Computed values

[r2SCAN] Zn4SiGeO8 in C2/m: effective mass of electrons = 0.29 m_0
[LDA] Ca6NZn2 in Fm-3m, cubic, using the Ca6Mg2N cell parameters (remark: doubtful): average DOS within approximately ±0.2 eV of the Fermi level = 0.872 states/eV per atom